At the r²SCAN level, Sr₈Rh₅ [Pm3̄m] shows an intraband plasma frequency of 3.27 eV, a v_F,rms of 3.65 ×10⁵ m/s and a ρ_0 × λ of 19.3 ×10⁻¹⁶ Ω m².
According to r2SCAN+U+rVV10, Cs2CuVCl6 [P-3m1] has an E_f of -1.71 eV atom⁻¹.
According to r²SCAN, YAu₄Al₃ [P4/mmm] has a density of electronic states at ε_F of 0.45 per eV per atom.
At the r²SCAN level, LaNi4Zn [P-6m2] shows an electric field gradient (EFG) V_zz at lanthanum nuclei of 7.71 ×10²¹ V/m², a quadrupole asymmetry parameter for lanthanum of 0.00, a magnitude of the La quadrupole coupling constant of 38.4 MHz, a max. NQR freq. (La) of 8.23 MHz, an electric field gradient (EFG) V_zz at zinc nuclei of -8.21 ×10²¹ V/m² and a quadrupole asymmetry parameter for zinc of 0.00.